First-principles data

Crystal & Space group & System & Theory & Remark & Result \\
\hline
Sr5YSe6 & C2/m & (131) surface, ending in Se over Sr5YSe4 & r2SCAN+rVV10 & - & outward relaxation of surface Se atoms relative to the slab center -0.01 angstrom \\
chalcopyrite magnesium germanium phosphide & - & (001)-oriented surface, outermost layer half a plane of P, subsurface MgGe, from the bulk band edges & DFT-HSE06 & - & valence band maximum below the vacuum level 5.90 eV \\
SiO2 & I-42d & P on Si's site & DFT-HSE06 & - & trap level E$_t$ − E$_v$ (1-/1+) 6.35 eV; trap depth E$_c$ − E$_t$ (1-/1+) 1.36 eV \\
Zr$_4$ON & I4$_1$md & (110)-oriented surface, outermost layer half a plane of ON, subsurface 2 Zr & DFT-r2SCAN & - & azimuthally averaged tensile surface stress 1.7 N/m \\
Zn$_4$P$_6$N$_{12}$S & I$\bar{4}$3m & (100)-oriented surface, outermost layer half a plane of P, subsurface 2 Zn, from the bulk band edges & DFT-HSE06 & - & electron affinity 1.44 eV \\
Hf3SnO8 & P2 & interstitial H, in the growth that favours it most & r2SCAN with HSE06 band edges & further charges may be stable & ΔE$_f$(q = +1) with the Fermi energy at the VBM -2.34 eV; ΔE$_f$(q = -1) with the Fermi energy at the VBM 6.92 eV \\
In$_3$AlSb$_4$ & I$\bar{4}$2m & (101)-oriented surface, outermost layer half a plane of In, subsurface Sb & r2SCAN+rVV10 & - & surface formation energy 0.78 J m⁻² \\
reidite (zirconium silicate) & I4$_1$/a & self-trapped electron polaron & DFT-r2SCAN & - & trapping energy E$_{trap}$ 0.70 eV; depth of the level below the bottom of the conduction band 1.58 eV; strain energy of the distorted lattice 0.88 eV; hopping barrier 0.19 eV \\